the reaction MoO2(acac)2* → MoO2(acac)* + acac* on Mo(110) precovered with 24.0 B per nm², 1.75 nm² cell, acac: acetylacetonate by harmonic transition-state theory on RPBE//rev-vdW-DF2 (remark: the search may have missed a lower arrangement of the layer; the saddle is mainly another motion than the bond's breaking; may be too fast, as any rise to the separated fragments isn't counted) → log10 of the reactive uptake coefficient per gas-surface collision at T = 300 °C -9.7
bond scission in HCOOH* to give HCO* and OH* on Ir(111) with a pre-existing CO adlayer of density 3.9 nm⁻², surface cell area 1.03 nm² by harmonic transition-state theory on RPBE//rev-vdW-DF2 (remark: any barrier to entering the layer is left out) → log10 of the reactive sticking coefficient at 300 °C, neglecting site blocking by the layer -13.9
conversion of adsorbed Ru(acac)2(CO)2 into adsorbed Ru(acac)2(CO) plus adsorbed CO on Ru(0001) covered beforehand with 13.2 Al per nm², 1.59 nm² cell, acac: acetylacetonate by harmonic transition-state theory on optB88-vdW//rev-vdW-DF2 (remark: the same calculation in rev-vdW-DF2 missed its lab check on clean surfaces' barriers; the barrier may be far too high, as the path may not begin at the reactant's lowest pose; the surface itself rearranges; the search may have missed a lower arrangement of the layer; may be too fast, as any rise to the separated fragments isn't counted) → log10 of the reactive uptake coefficient per gas-surface collision at T = 300 °C 0.0
the reaction SiH3Cl* → SiH2Cl* + H* on Si-terminated TaSi2(10-12) precovered with 15.7 F per nm², 1.53 nm² cell by harmonic transition-state theory on rev-vdW-DF2 (remark: this method missed its lab check on clean surfaces' barriers; the layer has a lower arrangement that the search missed; the surface itself rearranges; counts from the reactant's rearranged layer; the top may be too high, as its layer is in a higher form than the reactant's; the search may have missed a lower arrangement of the layer; may include a further rebuilding of the surface; the saddle is mainly another motion than the bond's breaking) → log10 of the reactive sticking coefficient at 300 °C, neglecting site blocking by the layer -11.7
the reaction Co(EtCp)2* → Co(cyclo[C(CHCH3)CHCHCHCH])(EtCp)* + H* on Si-terminated CoSi2(111) precovered with 4.0 CH3 per nm², 1.49 nm² cell by harmonic transition-state theory on optB88-vdW//rev-vdW-DF2 (remark: the same calculation in rev-vdW-DF2 missed its lab check on clean surfaces' barriers; any barrier to entering the layer is left out; may be too fast, as any rise to the separated fragments isn't counted) → log10 of the reactive sticking coefficient at 300 °C, neglecting site blocking by the layer -2.2
the reaction Rh(C2H4)2(Cp)* → Rh(C2H4)(Cp)* + C2H4* on Rh(211) precovered with 7.9 NH per nm², 1.78 nm² cell by harmonic transition-state theory on RPBE//rev-vdW-DF2 (remark: the layer rearranges into a higher form than its reference, and a lower one may exist; any barrier to entering the layer is left out; may be too fast, as any rise to the separated fragments isn't counted) → log10 of the reactive sticking coefficient at 300 °C, neglecting site blocking by the layer -33.2
surface reaction Si2Cl6(ads) → 2 SiCl3(ads) on Si-terminated C54-TiSi2(111) with 3.7 CH3CH(CH3)O per nm² coadsorbed, surface cell area 1.36 nm² by harmonic transition-state theory on RPBE//rev-vdW-DF2 (remark: the barrier may be too high, as the path starts above the reactants' lowest state; the surface itself rearranges; the layer rearranges into a higher form than its reference, and a lower one may exist; only an estimate, as no saddle converged; may be too fast, as any rise to the separated fragments isn't counted) → log10 of the reactive sticking coefficient at 300 °C, neglecting site blocking by the layer -33.3
the reaction Ta(CH3)3Cl2* → Ta(CH2)(CH3)2Cl2* + H* on Al-terminated Al3Ta(110) precovered with 7.2 Cl per nm², 1.4 nm² cell by harmonic transition-state theory on rev-vdW-DF2 (remark: this method missed its lab check on clean surfaces' barriers; the layer has a lower arrangement that the search missed; the surface itself rearranges; counts from the reactant's rearranged layer; may include a further rebuilding of the surface; a lower path may have been missed; may be too fast, as any rise to the separated fragments isn't counted) → log10 of the reactive sticking coefficient at 300 °C, neglecting site blocking by the layer -11.6
reaction Ni(CH2CHCH2)(Cp)* → Ni(Cp)* + CH2CHCH2* on Al/Ni-terminated NiAl(110) precovered with 22.4 Ni per nm², surface cell area 0.94 nm² by harmonic transition-state theory on optB88-vdW//rev-vdW-DF2 (remark: the same calculation in rev-vdW-DF2 missed its lab check on clean surfaces' barriers; the surface itself rearranges; the layer rearranges into a higher form than its reference, and a lower one may exist; only an estimate, as no saddle converged; may be too fast, as any rise to the separated fragments isn't counted) → log10 of the reactive uptake coefficient per gas-surface collision at T = 300 °C 0.0
reaction Ru(acac)2(CO)2* → Ru(acac)(CO)2* + acac* on Al-terminated RuAl(100) precovered with 1.9 acac per nm², 1.61 nm² cell, acac: acetylacetonate by harmonic transition-state theory on rev-vdW-DF2 (remark: this method missed its lab check on clean surfaces' barriers; the barrier may be far too high, as the path may not begin at the reactant's lowest pose; any barrier to entering the layer is left out; may be too fast, as any rise to the separated fragments isn't counted) → log10 of the reactive sticking coefficient at 300 °C, neglecting site blocking by the layer 0.0
SiH2I2* dissociation to SiH2I* and I* on the Ni/Si-terminated NiSi(111) surface at a preadsorbed Ni coverage of 7.8 nm⁻², surface cell area 1.16 nm² by harmonic transition-state theory on rev-vdW-DF2 (remark: this method missed its lab check on clean surfaces' barriers; the path may rise further; only an estimate, as no saddle converged; further bonds break past the saddle) → log10 of the reactive uptake coefficient per gas-surface collision at T = 300 °C 0.0
the reaction Cu(hfac)(cod)* → Cu(hfac)* + cod* on Al-terminated θ-CuAl2(001) precovered with 3.8 CH3 per nm², 1.83 nm² cell, cod: 1,5-cyclooctadiene, hfac: hexafluoroacetylacetonate by harmonic transition-state theory on rev-vdW-DF2 (remark: this method missed its lab check on clean surfaces' barriers; the saddle has no imaginary mode on a rigid slab; the surface itself rearranges; the search may have missed a lower arrangement of the layer; may be too fast, as any rise to the separated fragments isn't counted; further bonds break past the saddle) → log10 of the reactive sticking coefficient at 300 °C, neglecting site blocking by the layer 0.0
reaction Ti(N(CH3)2)2Cl2* → Ti(N(CH3)2)Cl2* + N(CH3)2* on Al-terminated Al3Ti(110) precovered with 7.1 CH3 per nm², surface cell area 1.4 nm² by harmonic transition-state theory on r2SCAN+rVV10//rev-vdW-DF2 (remark: the same calculation in rev-vdW-DF2 missed its lab check on clean surfaces' barriers; the layer has a lower arrangement that the search missed; the layer rearranges into a higher form than its reference, and a lower one may exist; the search may have missed a lower arrangement of the layer; the layer is metastable; only an estimate, as no saddle converged; may be too fast, as any rise to the separated fragments isn't counted) → log10 of the reactive sticking coefficient at 300 °C, neglecting site blocking by the layer -30.3
SiH2Cl2* → SiHCl2* + H* on Co/Si-terminated CoSi(100) with 2.6 acac per nm², 1.56 nm² cell, acac: acetylacetonate by harmonic transition-state theory on r2SCAN+rVV10//rev-vdW-DF2 (remark: the same calculation in rev-vdW-DF2 missed its lab check on clean surfaces' barriers; any barrier to entering the layer is left out; the slab's lower magnetic state isn't used) → log10 of the reactive sticking coefficient at 300 °C, neglecting site blocking by the layer -0.2
MoO2Cl2* → MoO2Cl* + Cl* on the Si-terminated tetragonal MoSi2(112) surface with 4.0 N(CH3)2/nm² preadsorbed, surface cell area 1.24 nm² by harmonic transition-state theory on r2SCAN+rVV10//rev-vdW-DF2 (remark: the same calculation in rev-vdW-DF2 missed its lab check on clean surfaces' barriers; the saddle has no imaginary mode on a rigid slab; the surface itself rearranges; any barrier to entering the layer is left out; may be too fast, as any rise to the separated fragments isn't counted) → log10 of the reactive sticking coefficient at 300 °C, neglecting site blocking by the layer 0.0